First-principles data

Crystal & Symmetry & Method & Calculated E_gap [eV] \\
\hline
Co2In3 intermetallic & #164 & PBEsol & 0.00 \\